Calculated properties

| Compound | System | Functional | Remark | Stable charge q for E$_{F}$ at the VBM of monoclinic HfO$_{2}$ [e] | Most stable charge state with the Fermi level at the conduction-band minimum of monoclinic HfO$_{2}$ [e] |
|---|---|---|---|---|---|
| H_i near the m-HfO$_{2}$(001)/a-SiO$_{2}$ interface | 1.5 Å deep in the amorphous SiO$_{2}$ measured from interface #1, number of bonds: 1 to O for charge +1 e, 1 to Hf and 1 to Si for charge -1 e | HISS | one site in one model; shallow levels aren't counted | 1 | -1 |